Calculated properties

Hg1 S2 Se2 W2 (P-3m1); DFT (r2SCAN); density: 8.70 g/cc; decomposition energy (negative if stable): 21 meV per atom; cohesive energy: 4.54 eV atom⁻¹
As2 Nb6 S7 (P-62m); B3LYP; density: 5.45 g/cc